Simulation summary

PET-MAD-S 1.6 (machine-learned potential) run on hexagonal ordered Hf2CSi0.5Ge0.5 [No. 187], neutral antisite Ge on the C sublattice (GeC), 32-atom cell, μ_i = μ_i(pure element) finished: formation energy = 3.19 eV
r²SCAN+D3(BJ)-ATM+SOC run on Zr2V3W [R-3m], neutral Zr vacancy, 24-atom cell, from the pure elements (remark: doubtful: it includes the strain energy of another functional's geometry) finished: formation energy = 5.09 eV
r2SCAN run on monoclinic ordered Si0.25Ge0.75C [No. 8], neutral C vacancy (VC) (site 4 of 4), 32-atom cell, μ_i = μ_i(pure element) finished: formation energy = 3.05 eV
SOGGA run on CsMnO6At [P312], neutral Cu interstitial, 27-atom cell, from the pure elements finished: formation energy = 2.13 eV
PBEsol run on Yb3Pt4 [R-3], neutral Pt vacancy (site 2 of 3), 28-atom cell, Yb-rich finished: formation energy = -0.40 eV
HSE06 run on orthorhombic ordered Ga0.2Al0.8P0.4Sb0.6 [No. 44], neutral Sb vacancy (VSb) (next to 4 Al), 30-atom cell, μ_i = μ_i(pure element) (remark: doubtful: it includes the strain energy of another functional's geometry) finished: formation energy = 3.67 eV
PET-OMAD-S (machine-learned potential) run on trigonal TaMo3Se7Te [No. 156], neutral Mo vacancy (VMo) (site 1 of 3), 36-atom cell, μ_i = μ_i(pure element) (remark: doubtful: it includes the strain energy of another functional's geometry) finished: formation energy = 3.53 eV
LDA run on orthorhombic ordered Sc0.625In0.375N [No. 42], neutral Sc vacancy (VSc) (site 4 of 4), 32-atom cell, μ_i = μ_i(pure element) (remark: doubtful: it includes the strain energy of another functional's geometry) finished: formation energy = 9.52 eV
r2SCAN run on tetragonal Ni9ZnSi2 [No. 123], neutral antisite Zn on the Si sublattice (ZnSi), 48-atom cell, μ_i = μ_i(pure element) finished: formation energy = 1.34 eV
HSE06 run on trigonal AuCuSn2 [No. 164], neutral Cu vacancy (VCu) (next to 1 Au, 1 Cu and 6 Sn), 36-atom cell, μ_i = μ_i(pure element) (remark: doubtful: it includes the strain energy of another functional's geometry) finished: formation energy = 0.40 eV
r2SCAN run on tetragonal Y4CSn2 [No. 139], neutral Sn vacancy (VSn), 35-atom cell, μ_i = μ_i(pure element) finished: formation energy = 3.81 eV
r²SCAN+rVV10+SOC run on rhombohedral Ca2Rh3Ni [No. 166], neutral interstitial H atom (H_i), 24-atom cell, μ_i = μ_i(pure element) (remark: doubtful: it includes the strain energy of another functional's geometry) finished: formation energy = -0.33 eV